HSE06+D3(BJ) predicts that BiGaSe [P2_1/m] has a lowest zone-center optical phonon frequency (negative if imaginary) of 41.98 cm^-1.
DFT-PBEsol predicts that Ti2CoAl3 [R-3m] (at 2 GPa) has a lowest zone-center optical phonon frequency (negative if imaginary) of 107.5 cm^-1.